Calculated properties

We ran DFT-r2SCAN on Y2Sc3Ru2 (C2/m) and found that its λ_dip (reflectance) is 720 nm and its minimum reflectance of the dip is 50 %.
When HfTaTe4 (C2/m) is calculated with r²SCAN+rVV10, the λ_dip (reflectance) is 390 nm and the minimum reflectance of the dip is 27 %.
When YCu2Au4Al (R-3m) is calculated with DFT-r2SCAN, the λ_dip (reflectance) is 510 nm and the minimum reflectance of the dip is 50 %.
When YPt4Zn (F-43m) is calculated with DFT-r2SCAN, the λ_dip (reflectance) is 740 nm and the minimum reflectance of the dip is 48 %.
When La2AuN (Pnma) is calculated with r²SCAN+rVV10, the λ_dip (reflectance) is 460 nm and the minimum reflectance of the dip is 23 %.
When SrCaAgTe3 (Cmcm) is calculated with r²SCAN+rVV10, the λ_dip (reflectance) is 700 nm and the minimum reflectance of the dip is 6 %.
When Pt6Zn8Al (R-3) is calculated with DFT-r2SCAN, the λ_dip (reflectance) is 520 nm and the minimum reflectance of the dip is 54 %.
When ScRhPdPt (Pmmm) is calculated with DFT-r2SCAN, the λ_dip (reflectance) is 620 nm and the minimum reflectance of the dip is 48 %.
We ran DFT-r2SCAN on Sr2PdSn (Amm2) and found that its λ_dip (reflectance) is 500 nm and its minimum reflectance of the dip is 45 %.
We ran DFT-r2SCAN on Mg3RhSn (Cmcm) and found that its λ_dip (reflectance) is 650 nm and its minimum reflectance of the dip is 48 %.
When Sr2InGa (P4/mmm) is calculated with DFT-r2SCAN, the λ_dip (reflectance) is 560 nm and the minimum reflectance of the dip is 51 %.
We ran r²SCAN+rVV10 on Ba2Ga2As2P (C2/m) and found that its λ_dip (reflectance) is 520 nm and its minimum reflectance of the dip is 34 %.
We ran DFT-r2SCAN on YNiRu2Ga4 (R-3m) and found that its λ_dip (reflectance) is 500 nm and its minimum reflectance of the dip is 49 %.
When HfIr2 (I41/amd) is calculated with DFT-r2SCAN, the λ_dip (reflectance) is 490 nm and the minimum reflectance of the dip is 49 %.
When UBi (R-3m) is calculated with r²SCAN+rVV10, the λ_dip (reflectance) is 620 nm and the minimum reflectance of the dip is 37 %.
We ran DFT-r2SCAN on Mn2Co (I4/mmm) and found that its λ_dip (reflectance) is 600 nm and its minimum reflectance of the dip is 50 %.
We ran DFT-r2SCAN on Nb6RhPt (Pm-3) and found that its λ_dip (reflectance) is 600 nm and its minimum reflectance of the dip is 64 %.
We ran r²SCAN+rVV10 on SnBi (Fmmm) and found that its λ_dip (reflectance) is 520 nm and its minimum reflectance of the dip is 71 %.
We ran DFT-r2SCAN on CrCoNi2 (I-4m2) and found that its λ_dip (reflectance) is 480 nm and its minimum reflectance of the dip is 62 %.
We ran DFT-r2SCAN on Fe2AlSi (P4/mmm) and found that its λ_dip (reflectance) is 440 nm and its minimum reflectance of the dip is 41 %.
We ran DFT-r2SCAN on YAuZn2 (Cmcm) and found that its λ_dip (reflectance) is 530 nm and its minimum reflectance of the dip is 47 %.
When RuZn2Ga (P21/m) is calculated with DFT-r2SCAN, the λ_dip (reflectance) is 400 nm and the minimum reflectance of the dip is 42 %.
We ran DFT-r2SCAN on La2Pd3P4 (P-4m2) and found that its λ_dip (reflectance) is 700 nm and its minimum reflectance of the dip is 35 %.
We ran DFT-r2SCAN on La2Sc2Si2C (I4/mmm) and found that its λ_dip (reflectance) is 420 nm and its minimum reflectance of the dip is 37 %.
When Ca2PdSn (Amm2) is calculated with DFT-r2SCAN, the λ_dip (reflectance) is 510 nm and the minimum reflectance of the dip is 49 %.
When LaY2Bi3 (Immm) is calculated with r²SCAN+rVV10, the λ_dip (reflectance) is 670 nm and the minimum reflectance of the dip is 40 %.
We ran DFT-r2SCAN on Sc2NiCu (P4/mmm) and found that its λ_dip (reflectance) is 390 nm and its minimum reflectance of the dip is 33 %.
We ran DFT-r2SCAN on Cu2Ge (P-62m) and found that its λ_dip (reflectance) is 420 nm and its minimum reflectance of the dip is 59 %.
When CaTiIr2Si (I-4m2) is calculated with DFT-r2SCAN, the λ_dip (reflectance) is 630 nm and the minimum reflectance of the dip is 37 %.
We ran DFT-r2SCAN on ZrTiGa6 (P4/mmm) and found that its λ_dip (reflectance) is 560 nm and its minimum reflectance of the dip is 52 %.
When Mg6AuGa2 (Immm) is calculated with DFT-r2SCAN, the λ_dip (reflectance) is 540 nm and the minimum reflectance of the dip is 43 %.
We ran DFT-r2SCAN on Sr2Ag3InGa4 (P-4m2) and found that its λ_dip (reflectance) is 410 nm and its minimum reflectance of the dip is 45 %.